First-principles data

CdTe in F-43m, Sn on Cd's site at the Te core of the 30° Shockley partial, Burgers vector 1/6⟨112⟩, line along ⟨110⟩, glide plane (111), lowest core structure found, one defect per 18.5 Å of line / HSE06 on r2SCAN geometries (remark: not checked against measurements) / most stable charge state (at the core, Fermi level 57% of the way up the gap): 2 e / most stable charge state (in the bulk, Fermi level 57% of the way up the gap): 1 e / transition level above the bulk valence band (+2/+1, in the bulk): 0.66 eV / transition level above the bulk valence band (+1/0, in the bulk): 0.90 eV
amorphous indium gallium zinc oxide with an atomic ratio of In:Ga:Zn = 2:3:1, O atom (bonded to 1 Ga and 2 Zn; 2.81 Å from the defect) at an O vacancy with one H 2.5 Å away (charge -1; as H on metal; the missing O was bonded to 2 Ga and 1 Zn; the metals nearest to the vacant site are Ga at 1.4 Å, Zn at 1.6 Å, Ga at 2.9 Å, Ga at 3.4 Å and Zn at 3.4 Å) / r2SCAN (remark: not checked against measurements; a learned potential made the glass; metals trap two of the electrons, and in HSE06 such forms are almost never as stable as charge +1; without the cell's charged background, about 0.2 eV higher per unit of positive charge; with the core hole its sign may differ) / initial-state O 1s binding-energy shift (relative to its element's mean in the defect-free film): -0.64 eV / initial-state O 1s binding-energy shift (relative to the same atom without the defect): -0.16 eV
amorphous GaZnO_x (Ga/Zn = 1/5), O atom (bonded to 4 Zn; 3.00 Å from the defect) at an O vacancy (charge 0; the missing O was bonded to 4 Zn; nearest metals Zn at 1.5 Å, Zn at 1.8 Å, Zn at 1.9 Å, Zn at 2.5 Å and Zn at 3.3 Å) / r2SCAN (remark: not checked against measurements; a learned potential made the glass; with the core hole its sign may differ) / initial-state O 1s binding-energy shift (relative to its element's mean in the defect-free film): 0.15 eV / initial-state O 1s binding-energy shift (relative to the same atom without the defect): -0.01 eV
α-cristobalite SiO2(101) with 4.9 single silanols per nm², reaction O-SiHCl2* + OH → O-SiHCl(OH)* + Cl (ligand's substitution by a radical; following O-H* + SiHCl3 → O-SiHCl2* + HCl; the grafted Si is bonded to one O of the surface), 1.63 nm² cell / RPBE//r2SCAN+rVV10 (remark: not checked against measurements; an electron probably moves on adsorption; the surface has already gained unpaired spins) / adsorption energy before reaction (negative if bound): -0.98 eV